DFT-r2SCAN gives tetragonal Sc3NiRu2 in P4/mmm, tetragonal a shortest Sc–Ru bond length of 2.72 angstrom and a shortest Sc–Ni bond length of 2.76 angstrom.
DFT-r2SCAN predicts that orthorhombic LaPt3Al2 in Cmcm, orthorhombic has a shortest Pt–Al bond length of 2.45 angstrom and a shortest La–Pt bond length of 2.99 angstrom.
r2SCAN+rVV10 predicts that hexagonal Gd6CoTe2 in P-62m, hexagonal has a shortest Gd–Co bond length of 2.82 angstrom and a shortest Gd–Te bond length of 3.23 angstrom.
DFT-r2SCAN gives tetragonal AgAuIn in I4mm, tetragonal a shortest Ag–In bond length of 2.86 angstrom and a shortest Au–In bond length of 2.89 angstrom.
DFT-r2SCAN gives monoclinic CsCm2Ti2NbO10 in Cm, monoclinic a shortest Ti–O bond length of 1.68 angstrom, a shortest Nb–O bond length of 1.76 angstrom, a minimum Cm–O interatomic distance of 2.36 angstrom and a shortest Cs–O bond length of 3.11 angstrom.
DFT-r2SCAN gives hexagonal CaInGa in P-6m2, hexagonal a shortest In–Ga bond length of 2.80 angstrom, a shortest Ca–Ga bond length of 3.06 angstrom and a shortest Ca–In bond length of 3.15 angstrom.
DFT-r2SCAN gives trigonal SrGaOsO6 in P312, trigonal a shortest Os–O bond length of 1.88 angstrom, a shortest Ga–O bond length of 1.97 angstrom and a shortest Sr–O bond length of 2.55 angstrom.
DFT-r2SCAN gives Pr2Fe12P7 in P3 a shortest Fe–P bond length of 2.22 angstrom and a shortest Pr–P bond length of 2.90 angstrom.
DFT-r2SCAN predicts that tetragonal ordered MgGa0.5Al0.5 in P4/mmm, tetragonal has a shortest Mg–Al bond length of 2.97 angstrom and a shortest Mg–Ga bond length of 2.97 angstrom.
DFT-r2SCAN predicts that monoclinic Gd4N2Se3 in C2/m, monoclinic has a shortest Gd–N bond length of 2.16 angstrom and a shortest Gd–Se bond length of 2.86 angstrom.
r2SCAN+rVV10 gives monoclinic MnIn2Zr2Se6 in C2/m, monoclinic a shortest Mn–Se bond length of 2.70 angstrom, a shortest Zr–Se bond length of 2.70 angstrom and a shortest In–Se bond length of 3.12 angstrom.
DFT-r2SCAN gives orthorhombic BaZnOSe in Cmcm, orthorhombic a shortest Zn–O bond length of 1.98 angstrom, a shortest Zn–Se bond length of 2.43 angstrom and a shortest Ba–O bond length of 2.90 angstrom.
r2SCAN+rVV10 gives La7GeBi2N2 in I4/mmm a shortest La–N bond length of 2.42 angstrom, a shortest La–Ge bond length of 3.41 angstrom and a shortest La–Bi bond length of 3.42 angstrom.
DFT-r2SCAN predicts that LaNi2Al in P63/mmc has a shortest Ni–Al bond length of 2.46 angstrom and a shortest La–Ni bond length of 2.82 angstrom.
DFT-r2SCAN predicts that trigonal Ba3PuTi2O9 in P-3m1, trigonal has a shortest Ti–O bond length of 1.96 angstrom, a shortest Pu–O bond length of 2.20 angstrom and a shortest Ba–O bond length of 2.84 angstrom.
r2SCAN+U gives MnTi3V2(PO4)6 in R3 a shortest P–O bond length of 1.48 angstrom, a shortest Ti–O bond length of 1.86 angstrom, a shortest Mn–O bond length of 2.04 angstrom and a shortest V–O bond length of 2.15 angstrom.